{"compound": "monoclinic K2CaCeO4", "space_group": "#10", "method": "r2SCAN", "average QTAIM atomic volume of K [Å³]": 19.0, "average QTAIM atomic volume of Ca [Å³]": 12.1, "average QTAIM atomic volume of Ce [Å³]": 16.2, "average QTAIM atomic volume of O [Å³]": 16.5}
{"compound": "monoclinic Na2LiPt2O6", "space_group": "#12", "method": "r2SCAN", "average QTAIM atomic volume of Na [Å³]": 8.1, "average QTAIM atomic volume of Li [Å³]": 3.0, "average QTAIM atomic volume of Pt [Å³]": 12.5, "average QTAIM atomic volume of O [Å³]": 14.0}
{"compound": "tetragonal BaCa2Zn3", "space_group": "#123", "method": "r2SCAN", "average QTAIM atomic volume of Ba [Å³]": 30.2, "average QTAIM atomic volume of Ca [Å³]": 15.6, "average QTAIM atomic volume of Zn [Å³]": 33.8}
{"compound": "orthorhombic Hf4SiN2", "space_group": "#63", "method": "r2SCAN", "average QTAIM atomic volume of Hf [Å³]": 13.9, "average QTAIM atomic volume of Si [Å³]": 22.5, "average QTAIM atomic volume of N [Å³]": 12.3}
{"compound": "orthorhombic Y2Rh3Si5", "space_group": "#72", "method": "r2SCAN", "average QTAIM atomic volume of Y [Å³]": 14.6, "average QTAIM atomic volume of Rh [Å³]": 20.1, "average QTAIM atomic volume of Si [Å³]": 14.7}
{"compound": "rhombohedral Bi6MnTe10", "space_group": "#166", "method": "r²SCAN+rVV10", "average QTAIM atomic volume of Bi [Å³]": 27.1, "average QTAIM atomic volume of Mn [Å³]": 14.9, "average QTAIM atomic volume of Te [Å³]": 39.6}
{"compound": "stannite CuZn2InS4", "method": "r2SCAN", "average QTAIM atomic volume of Cu [Å³]": 14.1, "average QTAIM atomic volume of Zn [Å³]": 13.3, "average QTAIM atomic volume of In [Å³]": 18.4, "average QTAIM atomic volume of S [Å³]": 26.0}
{"compound": "RbCu2I3", "space_group": "Cmcm", "method": "r²SCAN+rVV10", "average QTAIM atomic volume of Rb [Å³]": 29.6, "average QTAIM atomic volume of Cu [Å³]": 15.0, "average QTAIM atomic volume of I [Å³]": 45.1}
{"compound": "orthorhombic Y3Ru4Ga4", "space_group": "#71", "method": "r2SCAN", "average QTAIM atomic volume of Y [Å³]": 15.1, "average QTAIM atomic volume of Ru [Å³]": 21.8, "average QTAIM atomic volume of Ga [Å³]": 17.7}
{"compound": "Ba2MgCuZn2", "space_group": "Ibam", "method": "r2SCAN", "average QTAIM atomic volume of Ba [Å³]": 34.8, "average QTAIM atomic volume of Mg [Å³]": 12.0, "average QTAIM atomic volume of Cu [Å³]": 19.5, "average QTAIM atomic volume of Zn [Å³]": 35.9}
{"compound": "Y2NbMnSi2", "space_group": "P-4m2", "method": "r2SCAN", "average QTAIM atomic volume of Y [Å³]": 17.2, "average QTAIM atomic volume of Nb [Å³]": 17.1, "average QTAIM atomic volume of Mn [Å³]": 14.8, "average QTAIM atomic volume of Si [Å³]": 27.1}
{"compound": "SrCoB", "space_group": "P4/nmm", "method": "r²SCAN+rVV10", "average QTAIM atomic volume of Sr [Å³]": 25.5, "average QTAIM atomic volume of Co [Å³]": 12.1, "average QTAIM atomic volume of B [Å³]": 17.8}